Within r²SCAN, GdGe39SbTe8Se31 (P1) is found to have a K_0 of 17 GPa.
Within r²SCAN, Ir32ZnAl31 (R3m) is found to have a K_0 of 247 GPa.
Within r2SCAN+U+rVV10, MnHAsO4·H2O (P21) is found to have a K_0 of 48 GPa.
Within r2SCAN+U, CuNi2O12Sr2V3 (C2/c) is found to have a K_0 of 103 GPa.